Calculated properties

1. HgZn3Se3Te in R3m: PET-OMAD-S (machine-learned potential) (remark: without LO-TO splitting) highest zone-center phonon frequency 229 cm-1